{"formula": "Ga2AsP (100) (P-4m2) [zincblende (110)]/Bi2S3 (100) (Pnma) heterojunction", "xc": "r²SCAN+rVV10 with HSE06 band edges", "remark": "this method missed its lab check", "CBM of Ga2AsP relative to Bi2S3 [eV]": 1.64}
{"formula": "Bi2O2Te (103) (I4/mmm)/CdZnTe2 (112) (P-4m2) [zincblende (110)] heterojunction", "xc": "r²SCAN+rVV10 with HSE06 band edges", "CBM of Bi2O2Te relative to CdZnTe2 [eV]": -1.40}